Formula	Symmetry	System	Theory	Remark	Surface energy [J/m2]	measured
(11-20)-oriented rhombohedral InGaPAs surface	R3m	thickness t = 4.0 Å	LDA	-	0.57	-
(100)-oriented tetragonal ordered InAs0.6Sb0.4 surface	I-4m2	thickness t = 6.7 Å	PBEsol	-	0.52	-
LaMnSi2	Cmcm	(001) surface, 6.0 Å film	r²SCAN+rVV10	doubtful: it includes the strain energy of another functional's geometry	1.47	-
(101)-oriented tetragonal PtCuAl4 surface	P4/mmm	thickness t = 6.7 Å	PET-MAD-S 1.6 (machine-learned potential)	-	1.32	-
Pd (palladium)	-	(111) face, thickness t = 17.9 Å	PBEsol	-	1.64	Pd (fcc, Fm-3m): mean surface energy 2.1 J/m²
SiO2	I-4	(110) surface, 12.5 Å film	BKS (force field)	doubtful	2.47	SiO2 (phase not stated): mean surface energy 0.307 J/m² (silica)
(100)-oriented orthorhombic HgZn2Se3 surface	Imm2	thickness t = 8.2 Å	PET-OMAD-S (machine-learned potential)	-	0.30	-
Zr2TiN3	P-3m1	(10-10) surface, 10.9 Å film	PBEsol	-	2.87	-
(010)-oriented monoclinic Hf4CN3 surface	C2/m	thickness t = 8.1 Å	PET-OMat-S (machine-learned potential)	-	2.55	-
CaGaAl2As	P3m1	(11-20) surface, 8.5 Å film	PET-OMat-S (machine-learned potential)	-	0.65	-
(001)-oriented C54 titanium digermanide surface	Fddd	thickness t = 11.0 Å	PET-OMAD-S (machine-learned potential)	-	1.63	-
(100)-oriented tetragonal Hf3Ge2 surface	P4/mbm	thickness t = 14.2 Å	rev-vdW-DF2	doubtful: it includes the strain energy of another functional's geometry	2.35	-
(0001)-oriented α-gallium oxide surface	R-3c	thickness t = 9.0 Å	SevenNet-0+D3(BJ) (machine-learned potential)	-	1.19	-
HfTiO4	I-4m2	(100) surface, 5.9 Å film	PBE	-	0.73	-
GaAs (gallium arsenide)	-	(110) face, thickness t = 4.0 Å	LDA	doubtful: it includes the strain energy of another functional's geometry	0.66	surface energy 0.86 J/m² (zinc-blende, (110) face)
(11-20)-oriented rhombohedral ordered Cd0.4Zn0.6S surface	R3m	thickness t = 4.0 Å	PBE	-	0.25	-
(11-20)-oriented N-phase sodium niobate surface	-	thickness t = 11.0 Å	PBEsol	-	0.93	-
(010)-oriented orthorhombic TaNbAsP surface	Imm2	thickness t = 10.2 Å	PET-MAD-S 1.6 (machine-learned potential)	-	2.60	-
CsCl-type CsI	Pm-3m	(110) surface, 6.6 Å film	revPBE+D3	doubtful: it includes the strain energy of another functional's geometry	0.25	-
(11-20)-oriented w-boron nitride surface	P63mc	thickness t = 12.8 Å	PBE	-	2.18	-
theta-TaN	P-6m2	(11-20) surface, 8.8 Å film	r2SCAN	doubtful: it includes the strain energy of another functional's geometry	3.47	-
(11-20)-oriented 1H-CaAlSi surface	-	thickness t = 16.8 Å	PBE	-	0.95	-
monoclinic NbAs2 (niobium diarsenide)	C2/m	(010) face, thickness t = 5.1 Å	MACE-MPA-0 (machine-learned potential)	-	1.53	-
(11-20)-oriented trigonal CdZnSSe surface	P3m1	thickness t = 4.1 Å	PET-OMAD-S (machine-learned potential)	-	0.32	-
(010)-oriented orthorhombic Ti3MoCN surface	Imm2	thickness t = 6.3 Å	PBEsol	-	2.16	-
(11-20)-oriented rhombohedral ZnGePAs surface	R3m	thickness t = 7.8 Å	PET-MAD-S 1.6 (machine-learned potential)	-	0.75	-
(110)-oriented B2 HfCo surface	-	thickness t = 8.9 Å	PET-OMat-S (machine-learned potential)	-	1.51	-
(11-20)-oriented trigonal ordered Mg0.25Zn0.75O surface	P3m1	thickness t = 4.9 Å	PET-MAD-S 1.6 (machine-learned potential)	-	1.30	-
(010)-oriented monoclinic Hf5NbC6 surface	C2/m	thickness t = 4.9 Å	r2SCAN	doubtful: it includes the strain energy of another functional's geometry	3.92	-
monoclinic YTaO4 (yttrium tantalate)	P21/c	(010) face, thickness t = 4.9 Å	RPBE	doubtful: it includes the strain energy of another functional's geometry	0.41	-
HfPdBi	I4mm	(110) surface, 7.2 Å film	r²SCAN+SOC	doubtful: it includes the strain energy of another functional's geometry	1.01	-
Hg3Zn2SeTe4	R3m	(11-20) surface, 6.6 Å film	r²SCAN+D4	doubtful: it includes the strain energy of another functional's geometry	0.25	-